DFT results

| Formula | Space group | Functional | Elastic Debye temperature [K] |
|---|---|---|---|
| AgInAt4 | I-4 | DFT-PBEsol | 79.62 |
| Ag2CdZrS4 | I-42m | DFT-PBEsol | 165.5 |